Computed values

The recoil ejection of Cl from the surface of bare p(2×2) buckled-dimer (100) surface of germanium modified by adding 1.6 chlorine atoms per square nanometer (outermost Cl atom with 1 Cl-Ge bond to the surface, recoil along the outward surface normal, 1.28 nm² cell, 0 K) was studied in r²SCAN, where its interatomic distance in the Cl–Ge bond to the surface before momentum transfer equals 2.19 angstrom and its Bader charge on the kicked Cl atom before the kick equals -0.54 e.